Relaxed structures from a DFT study of an As vacancy near the interface of pseudomorphic In0.5Ga0.5As on InP(001)

They can include metastable forms and reference structures, such as a clean host or a free molecule. Learned potentials proposed many of the starting structures, and made any amorphous part.

A periodic cell (As111Ga48In144P80, charge +1), relaxed in HSE06:
383
Lattice="11.8138 11.8138 0 -11.8138 11.8138 0 0 0 35.5036" pbc="T T T"
As -1.533 1.563 0.744
As 1.536 4.332 0.745
As -7.438 7.468 0.749
As -1.534 7.467 0.746
As 4.371 7.468 0.748
As 7.443 10.24 0.746
As -7.44 13.375 0.747
As 4.373 13.376 0.747
As 7.444 16.146 0.746
As -1.533 19.283 0.748
As 1.538 22.052 0.746
As -4.368 10.236 0.751
As 1.535 10.238 0.75
As -1.533 13.371 0.755
As -4.371 16.144 0.751
As 1.538 16.145 0.751
In -0.002 5.896 2.179
Ga -2.952 8.845 2.234
Ga 2.951 8.85 2.232
In -5.907 11.803 2.179
In -0.001 11.798 2.191
In 5.906 11.805 2.179
Ga -8.862 14.757 2.229
Ga -2.955 14.755 2.234
Ga 2.956 14.757 2.234
Ga 8.861 14.758 2.228
In -5.911 17.71 2.182
In 0 17.712 2.18
In 5.91 17.71 2.182
Ga -2.954 20.666 2.228
Ga 2.955 20.665 2.23
In 0 23.619 2.176
As -1.596 4.44 3.675
As 4.307 4.44 3.677
As -4.304 7.342 3.682
As 1.595 7.345 3.677
As -7.502 10.348 3.676
As -1.595 10.336 3.687
As 4.31 10.349 3.675
As 10.219 10.35 3.672
As -10.216 13.253 3.674
As -4.311 13.251 3.679
As 1.602 13.253 3.681
As 7.506 13.255 3.674
As -1.596 16.256 3.676
As 4.317 16.254 3.68
As -4.31 19.163 3.674
As 1.601 19.161 3.675
In -0.001 2.936 5.118
In -5.905 8.844 5.119
In -0.002 8.829 5.136
In 5.904 8.846 5.117
In -5.916 14.747 5.122
In 0.001 14.754 5.119
In 5.915 14.752 5.125
In 0.002 20.662 5.115
Ga -2.949 5.885 5.17
Ga 2.946 5.888 5.164
Ga -8.861 11.798 5.162
Ga -2.959 11.79 5.165
Ga 2.959 11.798 5.168
Ga 8.863 11.801 5.159
Ga -2.956 17.706 5.159
Ga 2.958 17.707 5.163
As -4.31 4.396 6.627
As 1.579 4.399 6.619
As -1.576 7.35 6.637
As 4.318 7.376 6.609
As -10.226 10.309 6.613
As -4.327 10.307 6.622
As 1.584 10.312 6.615
As 7.493 10.313 6.609
As -7.498 13.278 6.621
As -1.582 13.275 6.605
As 4.335 13.279 6.621
As 10.232 13.28 6.615
As -4.327 16.218 6.607
As 1.59 16.218 6.613
As -1.583 19.19 6.608
As 4.329 19.188 6.615
In -0.009 5.846 8.118
Ga -2.95 8.835 8.082
Ga 2.946 8.835 8.078
In -5.921 11.787 8.089
In 0 11.797 8.081
In 5.925 11.796 8.089
Ga -8.874 14.743 8.09
Ga -2.963 14.733 8.062
Ga 2.961 14.75 8.08
Ga 8.874 14.741 8.1
In -5.921 17.695 8.069
In 0.005 17.708 8.071
In 5.916 17.703 8.079
Ga -2.954 20.656 8.071
Ga 2.961 20.656 8.081
In 0.004 23.608 8.075
As -1.596 10.324 9.548
As 4.309 10.328 9.545
As 10.226 10.313 9.547
As -4.322 13.27 9.547
As 1.596 13.275 9.55
As -1.584 16.202 9.518
As -4.323 19.175 9.537
As 1.601 19.173 9.548
As -1.571 4.344 9.62
As 4.307 4.409 9.55
As -4.301 7.353 9.556
As 1.583 7.36 9.553
As -7.512 10.315 9.572
As -10.232 13.259 9.57
As 7.523 13.258 9.579
As 4.328 16.222 9.55
Ga -2.94 5.873 11.025
Ga 2.931 5.871 11.012
In -5.89 8.843 11.011
In -0.008 8.844 11.011
In 5.874 8.82 10.993
Ga -8.885 11.79 11.048
Ga -2.957 11.801 11.015
Ga 2.951 11.801 11.02
Ga 8.916 11.799 11.04
In -5.922 14.737 11.012
In 0.003 14.751 11.016
In 5.923 14.751 11.019
Ga -2.973 17.649 10.956
Ga 2.973 17.705 11.015
In 0.039 20.689 11.001
In -0.013 2.822 11.129
As -1.535 19.099 12.403
As -4.297 4.395 12.503
As 1.57 4.404 12.5
As -1.586 7.363 12.489
As 4.298 7.354 12.484
As -10.257 10.334 12.546
As -4.322 10.337 12.489
As 1.571 10.337 12.481
As 7.471 10.345 12.481
As -7.498 13.26 12.495
As -1.587 13.276 12.482
As 4.33 13.273 12.488
As -4.333 16.231 12.477
As 1.591 16.241 12.478
As 4.354 19.162 12.477
As 10.288 13.079 12.682
Ga -3.215 20.34 13.61
Ga -2.9 2.921 13.936
Ga 2.92 8.84 13.921
Ga -2.952 8.855 13.932
Ga -8.889 14.722 13.937
Ga -2.955 14.757 13.928
Ga 2.953 14.762 13.933
Ga 2.975 20.642 13.907
In -5.88 5.889 13.977
In -0.004 5.896 13.975
In -5.908 11.798 13.986
In -0.008 11.809 13.975
In 5.862 11.781 14.003
In -5.95 17.672 13.957
In 0.038 17.704 14.004
In -0.092 23.244 14.344
As -1.601 4.407 15.433
As 4.287 4.377 15.434
As -4.31 7.41 15.425
As 1.586 7.398 15.427
As -7.519 10.315 15.423
As -1.602 10.313 15.422
As 4.248 10.315 15.423
As -10.251 13.25 15.416
As -4.307 13.313 15.418
As 1.583 13.321 15.417
As 7.456 13.343 15.411
As -1.6 16.225 15.41
As 4.277 16.256 15.412
As -4.339 19.207 15.429
As 1.567 19.287 15.419
In -0.093 21.079 16.514
In 0.042 2.978 16.881
Ga -2.959 5.917 16.87
Ga 2.957 5.912 16.866
In -5.911 8.877 16.906
In -0.009 8.862 16.916
In 5.864 8.894 16.885
Ga -2.953 11.818 16.867
Ga 2.917 11.833 16.88
Ga -8.84 11.852 16.891
In -5.872 14.79 16.916
In -0.009 14.777 16.914
In 5.846 14.821 16.937
Ga -2.893 17.761 16.865
Ga 2.918 17.772 16.864
Ga 8.579 12.18 17.204
As -1.463 19.334 18.136
As 4.382 7.304 18.345
As -10.307 10.448 18.292
As -4.371 10.436 18.347
As -1.54 13.211 18.346
As -4.338 16.385 18.332
As 1.516 16.368 18.331
As 4.363 19.129 18.341
As -4.386 4.54 18.354
As 1.545 4.534 18.357
As -1.54 7.296 18.353
As 1.519 10.433 18.355
As 7.41 10.426 18.371
As -7.407 13.23 18.355
As 4.342 13.22 18.356
As 10.327 13.285 18.418
In -0.018 17.858 19.836
In 5.926 5.925 19.95
In -8.887 8.891 19.873
In -2.957 8.872 19.909
In 2.951 8.871 19.903
In -8.84 14.782 19.909
In -2.942 14.801 19.9
In 2.925 14.806 19.912
In -2.897 20.68 19.886
In -2.973 3.024 19.962
In -5.925 5.935 19.956
In 0.004 5.923 19.954
In -11.777 11.799 19.973
In -5.891 11.831 19.957
In -0.011 11.829 19.957
In 5.865 11.852 19.984
P -1.453 16.315 21.329
P 1.48 1.521 21.404
P -1.462 4.448 21.431
P -4.444 7.422 21.404
P 1.475 7.418 21.403
P 7.399 7.44 21.377
P -7.39 10.337 21.381
P -1.476 10.328 21.405
P 4.422 10.328 21.412
P -4.422 13.341 21.396
P 1.457 13.335 21.399
P 7.369 13.333 21.411
P -7.363 16.247 21.399
P 4.424 16.244 21.402
P 1.458 19.255 21.38
P -1.471 22.153 21.409
In -2.943 17.747 22.845
In 2.936 17.75 22.848
In 0.006 2.967 22.907
In -2.964 5.939 22.878
In 2.962 5.923 22.862
In -5.922 8.884 22.888
In -0.001 8.876 22.897
In 5.921 8.88 22.891
In -8.853 11.832 22.862
In -2.951 11.837 22.86
In 2.938 11.839 22.866
In 8.857 11.834 22.87
In -5.897 14.787 22.897
In -0.013 14.831 22.858
In 5.891 14.792 22.906
In 0.003 20.694 22.904
P -7.398 7.396 24.341
P 4.436 7.396 24.343
P -4.43 10.363 24.341
P 1.478 10.361 24.35
P -7.382 13.303 24.347
P -1.476 13.326 24.325
P -4.414 16.277 24.339
P 1.475 16.277 24.341
P -1.482 19.21 24.349
P -1.481 1.486 24.354
P -4.431 4.454 24.354
P 1.489 4.454 24.351
P -1.481 7.398 24.357
P -10.329 10.365 24.351
P 7.389 10.362 24.354
P 4.418 13.3 24.353
In 0.001 0.013 25.831
In -2.957 2.969 25.828
In 2.958 2.967 25.827
In -5.918 5.926 25.823
In 0.001 5.92 25.827
In 5.913 5.923 25.822
In -8.862 8.876 25.827
In -2.96 8.882 25.823
In 2.957 8.876 25.82
In 8.861 8.875 25.829
In -5.905 11.829 25.825
In -0.006 11.845 25.811
In 5.902 11.829 25.828
In -2.951 14.787 25.819
In 2.943 14.788 25.821
In -0.003 17.739 25.828
P 1.479 1.49 27.297
P -1.475 4.442 27.296
P 4.438 4.445 27.294
P -4.434 7.398 27.292
P 1.48 7.397 27.293
P 7.384 7.396 27.299
P 4.431 10.349 27.297
P 10.339 10.35 27.3
P -7.381 10.351 27.296
P -1.475 10.36 27.286
P -4.427 13.307 27.291
P 1.472 13.306 27.294
P 7.381 13.302 27.298
P -1.475 16.258 27.297
P 4.426 16.258 27.294
P 1.475 19.211 27.298
In 0 2.963 28.772
In -2.957 5.918 28.768
In 2.955 5.917 28.77
In -5.908 8.871 28.772
In -0.002 8.876 28.762
In 5.906 8.87 28.773
In -8.86 11.823 28.773
In -2.954 11.827 28.77
In 2.949 11.825 28.769
In 8.858 11.823 28.774
In -5.904 14.778 28.77
In -0.003 14.778 28.773
In 5.901 14.778 28.77
In -2.954 17.73 28.775
In 2.95 17.731 28.774
In -0.001 20.683 28.776
P -1.481 1.491 30.244
P -4.426 4.431 30.241
P 1.485 4.431 30.242
P -7.388 7.398 30.244
P -1.48 7.401 30.237
P 4.426 7.397 30.245
P -10.33 10.337 30.246
P -4.423 10.338 30.242
P 1.481 10.338 30.241
P 7.388 10.337 30.246
P -7.385 13.305 30.243
P -1.481 13.305 30.245
P 4.423 13.305 30.243
P -4.423 16.243 30.246
P 1.481 16.244 30.246
P -1.481 19.211 30.248
In -0.001 0.004 31.7
In -2.956 2.958 31.734
In 2.954 2.958 31.735
In -5.909 5.911 31.699
In -0.001 5.913 31.694
In 5.906 5.91 31.701
In -8.861 8.864 31.738
In -2.953 8.865 31.734
In 2.951 8.865 31.735
In 8.858 8.864 31.739
In -5.906 11.818 31.7
In -0.002 11.817 31.7
In 5.903 11.818 31.7
In -2.954 14.771 31.74
In 2.951 14.771 31.738
In -0.002 17.723 31.704
P -1.47 4.454 33.189
P 4.438 4.452 33.194
P -4.434 7.363 33.191
P 1.471 7.363 33.192
P -7.374 10.359 33.194
P -1.47 10.358 33.194
P 4.434 10.359 33.194
P 10.344 10.359 33.194
P -10.341 13.27 33.192
P -4.434 13.269 33.197
P 1.47 13.269 33.196
P 7.377 13.271 33.192
P -1.47 16.264 33.199
P 4.437 16.266 33.194
P -4.436 19.176 33.196
P 1.473 19.176 33.196
In -0.001 2.952 34.642
In -5.906 8.857 34.646
In -0.002 8.857 34.646
In 5.904 8.858 34.646
In -5.908 14.765 34.647
In 5.905 14.765 34.645
In -0.001 20.672 34.645
In -2.954 5.904 34.689
In 2.951 5.904 34.691
In -8.861 11.811 34.691
In -2.953 11.809 34.696
In 2.95 11.81 34.694
In 8.858 11.812 34.69
In -0.001 14.762 34.652
In -2.956 17.717 34.695
In 2.953 17.717 34.694

A periodic cell (As111Ga48In144P80, net moment 1 μB), relaxed in HSE06:
383
Lattice="11.8138 11.8138 0 -11.8138 11.8138 0 0 0 35.5036" pbc="T T T"
As -1.533 1.563 0.745
As 1.536 4.332 0.746
As -1.533 7.467 0.746
As 4.372 7.468 0.749
As 7.444 10.24 0.747
As -7.441 13.376 0.748
As 4.375 13.375 0.748
As 7.446 16.146 0.746
As -1.533 19.283 0.749
As 1.538 22.053 0.747
As -7.437 7.468 0.75
As -4.369 10.237 0.751
As 1.536 10.238 0.75
As -1.533 13.371 0.756
As -4.371 16.145 0.752
As 1.539 16.145 0.751
In -0.001 5.896 2.183
Ga -2.952 8.845 2.234
Ga 2.953 8.85 2.236
In -5.909 11.804 2.184
In 0 11.798 2.194
In 5.908 11.805 2.184
Ga -8.863 14.757 2.232
Ga -2.955 14.756 2.238
Ga 2.958 14.757 2.236
Ga 8.862 14.758 2.232
In -5.91 17.71 2.187
In 0 17.712 2.185
In 5.91 17.71 2.186
Ga -2.954 20.666 2.234
Ga 2.955 20.665 2.234
In -0.001 23.618 2.182
As -1.594 4.439 3.678
As 4.306 4.44 3.68
As -4.303 7.344 3.682
As 1.596 7.346 3.679
As -7.503 10.349 3.679
As -1.595 10.335 3.686
As 4.313 10.348 3.677
As 10.219 10.349 3.677
As -10.216 13.254 3.677
As -4.312 13.252 3.681
As 1.603 13.253 3.68
As 7.509 13.255 3.676
As -1.596 16.256 3.679
As 4.318 16.253 3.681
As -4.309 19.163 3.677
As 1.601 19.162 3.678
In -0.002 2.935 5.127
In -5.904 8.845 5.123
In -0.001 8.83 5.14
In 5.907 8.847 5.128
In -5.915 14.749 5.13
In 0.002 14.753 5.123
In 5.916 14.751 5.131
In 0.001 20.66 5.125
Ga -2.948 5.887 5.174
Ga 2.947 5.89 5.171
Ga -8.864 11.799 5.169
Ga -2.958 11.789 5.166
Ga 2.96 11.798 5.171
Ga 8.862 11.8 5.168
Ga -2.955 17.708 5.168
Ga 2.958 17.706 5.166
As -4.308 4.397 6.628
As 1.58 4.401 6.623
As -1.575 7.35 6.64
As 4.32 7.375 6.614
As -10.229 10.312 6.619
As -4.327 10.309 6.624
As 1.586 10.312 6.615
As 7.496 10.313 6.617
As -7.5 13.28 6.625
As -1.583 13.273 6.604
As 4.338 13.276 6.623
As 10.233 13.277 6.621
As -4.327 16.22 6.612
As 1.591 16.218 6.612
As -1.583 19.191 6.616
As 4.33 19.188 6.615
In -0.007 5.847 8.127
Ga -2.949 8.837 8.087
Ga 2.952 8.841 8.086
In -5.921 11.789 8.096
In 0.002 11.797 8.082
In 5.922 11.792 8.102
Ga -8.874 14.745 8.1
Ga -2.957 14.736 8.067
Ga 2.963 14.748 8.081
Ga 8.872 14.739 8.106
In -5.914 17.702 8.083
In 0.003 17.701 8.078
In 5.916 17.703 8.082
Ga -2.95 20.659 8.091
Ga 2.959 20.655 8.085
In -0.006 23.598 8.095
As -4.323 13.274 9.548
As 1.597 13.274 9.548
As -1.591 16.206 9.524
As 4.33 16.22 9.549
As -4.319 19.177 9.548
As 1.602 19.172 9.545
As -1.569 4.343 9.624
As 4.309 4.411 9.555
As -4.301 7.354 9.558
As 1.586 7.363 9.554
As -7.514 10.316 9.574
As -1.594 10.325 9.551
As 4.32 10.314 9.559
As 10.223 10.312 9.571
As -10.236 13.26 9.573
As 7.525 13.257 9.581
Ga -2.941 5.872 11.029
Ga 2.939 5.881 11.021
In -5.894 8.844 11.015
In -0.004 8.848 11.017
In 5.914 8.836 11.034
Ga -2.956 11.806 11.019
Ga 2.958 11.799 11.016
In -5.917 14.744 11.024
In 5.922 14.745 11.02
In 0.002 14.753 11.011
Ga -2.955 17.677 10.987
Ga 2.969 17.701 11.012
In 0.015 20.641 11.023
In -0.015 2.819 11.142
Ga -8.892 11.788 11.055
Ga 8.874 11.78 11.073
As -1.582 19.132 12.44
As -4.298 4.393 12.504
As 1.574 4.408 12.5
As -1.586 7.365 12.49
As 4.308 7.357 12.486
As -10.268 10.322 12.534
As -4.325 10.34 12.489
As 1.577 10.338 12.483
As 7.517 10.299 12.518
As -7.502 13.264 12.495
As -1.587 13.281 12.484
As 4.331 13.269 12.491
As -4.332 16.239 12.479
As 1.593 16.235 12.475
As 4.348 19.163 12.477
As 10.283 13.076 12.684
Ga -2.898 2.918 13.941
Ga 2.938 8.846 13.925
Ga -2.953 8.858 13.932
Ga -8.882 14.733 13.947
Ga -2.953 14.773 13.933
Ga 2.953 14.759 13.928
Ga 2.961 20.643 13.908
In -5.883 5.89 13.973
In 0.002 5.899 13.975
In -5.914 11.803 13.988
In -0.005 11.812 13.971
In 5.894 11.758 13.958
In -5.918 17.706 13.973
In 0.016 17.719 13.954
Ga -2.829 20.661 13.962
In -0.091 23.239 14.343
As -1.6 4.411 15.433
As 4.296 4.391 15.424
As -4.313 7.411 15.424
As 1.591 7.402 15.427
As -7.527 10.318 15.421
As -1.602 10.316 15.421
As 4.277 10.314 15.421
As -10.247 13.257 15.409
As -4.309 13.317 15.417
As 1.586 13.321 15.418
As 7.448 13.341 15.405
As -1.604 16.246 15.409
As 4.273 16.259 15.41
As -4.307 19.228 15.39
As 1.549 19.279 15.404
In -0.129 21.085 16.46
In 0.042 2.974 16.876
Ga -2.959 5.919 16.867
Ga 2.96 5.909 16.864
In 5.892 8.849 16.861
In -5.918 8.88 16.901
In -0.006 8.864 16.91
Ga -8.856 11.85 16.892
Ga -2.956 11.823 16.863
Ga 2.93 11.825 16.865
In -5.881 14.795 16.911
In -0.018 14.788 16.896
In 5.844 14.82 16.928
Ga -2.937 17.786 16.851
Ga 2.906 17.779 16.854
Ga 8.567 12.175 17.198
As -1.469 19.335 18.123
As 4.377 7.306 18.345
As -10.325 10.43 18.279
As -4.374 10.436 18.343
As 1.524 10.436 18.349
As -1.538 13.215 18.341
As -4.341 16.377 18.334
As 1.511 16.369 18.326
As 4.356 19.131 18.337
As -4.388 4.54 18.351
As 1.542 4.532 18.355
As -1.54 7.3 18.352
As 7.399 10.42 18.365
As -7.412 13.227 18.351
As 4.34 13.221 18.352
As 10.323 13.279 18.41
In -0.024 17.868 19.82
In -5.929 5.937 19.947
In 0.004 5.922 19.949
In 5.922 5.922 19.941
In -8.893 8.899 19.866
In -2.959 8.874 19.903
In 2.95 8.871 19.897
In -0.01 11.831 19.946
In -8.842 14.78 19.904
In -2.944 14.801 19.895
In 2.922 14.808 19.902
In -2.896 20.683 19.872
In -2.973 3.021 19.953
In -11.775 11.792 19.961
In -5.894 11.833 19.952
In 5.865 11.85 19.974
P -1.452 16.317 21.324
P 1.476 1.518 21.4
P -1.465 4.446 21.427
P -4.446 7.422 21.4
P 1.472 7.419 21.403
P 7.398 7.44 21.37
P -7.391 10.337 21.381
P -1.475 10.33 21.401
P 4.42 10.329 21.41
P 10.341 10.339 21.405
P -4.423 13.339 21.396
P 1.457 13.337 21.395
P 7.367 13.332 21.407
P -7.367 16.246 21.399
P 4.422 16.245 21.398
P 1.457 19.255 21.376
In -0.014 14.834 22.85
In -2.946 17.748 22.835
In 2.934 17.751 22.84
In 0.004 2.965 22.901
In -2.966 5.938 22.871
In 2.96 5.923 22.857
In -5.922 8.885 22.884
In -0.002 8.877 22.892
In 5.921 8.879 22.883
In -8.855 11.832 22.856
In -2.952 11.837 22.856
In 2.938 11.84 22.86
In 8.857 11.834 22.863
In -5.899 14.786 22.892
In 5.89 14.792 22.898
In 0.001 20.694 22.895
P 1.486 4.453 24.349
P 4.435 7.396 24.34
P -10.33 10.364 24.348
P -4.43 10.363 24.34
P 1.477 10.361 24.348
P -7.384 13.302 24.346
P -1.476 13.327 24.322
P -4.414 16.277 24.335
P 1.475 16.277 24.339
P -1.483 19.209 24.346
P 4.414 19.209 24.339
P -1.483 1.486 24.352
P -4.432 4.454 24.351
P -1.483 7.398 24.355
P 7.388 10.361 24.35
P 4.417 13.3 24.35
In 0 0.013 25.826
In -2.958 2.969 25.824
In 2.957 2.967 25.822
In -5.919 5.926 25.819
In 0 5.92 25.823
In 5.913 5.923 25.817
In -8.863 8.876 25.823
In -2.96 8.882 25.821
In 2.957 8.876 25.816
In 8.861 8.874 25.823
In -5.906 11.829 25.821
In -0.006 11.846 25.807
In 5.902 11.829 25.823
In -2.952 14.788 25.814
In 2.942 14.789 25.816
In -0.004 17.739 25.822
P 1.478 1.489 27.296
P -1.476 4.442 27.295
P 4.437 4.444 27.291
P -4.435 7.397 27.291
P 1.479 7.397 27.29
P 7.384 7.396 27.296
P -7.381 10.35 27.294
P 4.431 10.349 27.296
P 10.339 10.349 27.298
P -1.475 10.361 27.285
P -4.427 13.307 27.289
P 1.473 13.307 27.293
P 7.38 13.302 27.296
P -1.475 16.258 27.295
P 4.426 16.257 27.293
P 1.474 19.21 27.297
In -0.001 2.963 28.769
In -2.957 5.918 28.767
In 2.955 5.917 28.767
In -5.909 8.871 28.77
In -0.002 8.876 28.759
In 5.906 8.87 28.77
In -8.86 11.823 28.771
In -2.954 11.827 28.768
In 2.949 11.825 28.767
In 8.858 11.823 28.771
In -5.905 14.778 28.767
In -0.003 14.779 28.771
In 5.901 14.778 28.767
In -2.954 17.73 28.772
In 2.949 17.731 28.772
In -0.002 20.683 28.773
P -1.481 1.49 30.242
P -4.426 4.43 30.24
P 1.484 4.431 30.24
P -7.389 7.398 30.244
P -1.48 7.401 30.236
P 4.426 7.397 30.243
P -10.33 10.336 30.244
P -4.423 10.338 30.241
P 1.481 10.338 30.241
P 7.389 10.336 30.245
P -7.385 13.305 30.242
P -1.481 13.305 30.245
P 4.423 13.304 30.242
P -4.423 16.243 30.245
P 1.481 16.243 30.246
P -1.481 19.21 30.247
In -0.001 0.004 31.699
In -2.956 2.958 31.734
In 2.954 2.958 31.734
In -5.908 5.911 31.699
In -0.001 5.913 31.694
In 5.906 5.91 31.7
In -8.861 8.864 31.738
In -2.953 8.865 31.733
In 2.951 8.865 31.734
In 8.859 8.863 31.738
In -5.906 11.818 31.7
In -0.001 11.818 31.7
In 5.904 11.818 31.699
In -2.954 14.771 31.74
In 2.951 14.77 31.738
In -0.002 17.723 31.704
P -1.469 4.453 33.188
P 4.437 4.452 33.194
P -4.434 7.364 33.191
P 1.471 7.364 33.191
P -7.375 10.359 33.194
P -1.47 10.359 33.194
P 4.436 10.358 33.194
P 10.344 10.359 33.194
P -10.341 13.27 33.191
P -4.434 13.269 33.196
P 1.471 13.269 33.196
P 7.378 13.27 33.192
P -1.469 16.264 33.199
P 4.437 16.266 33.194
P -4.436 19.176 33.196
P 1.473 19.176 33.196
In -0.001 2.952 34.643
In -5.906 8.857 34.648
In -0.001 8.858 34.647
In 5.905 8.857 34.648
In -5.908 14.765 34.649
In 5.907 14.765 34.647
In -0.001 20.672 34.648
In -2.954 5.904 34.69
In 2.952 5.905 34.693
In -8.861 11.811 34.693
In -2.953 11.81 34.697
In 2.952 11.81 34.696
In 8.859 11.812 34.693
In -0.001 14.762 34.654
In -2.955 17.717 34.697
In 2.954 17.718 34.696
